DFT results

PBE+SOC run on cubic W [Im3̄m] finished: density of states within about 0.2 eV of the Fermi level = 0.429 states/eV per atom, mean Fermi velocity = 7.954 10⁵ m/s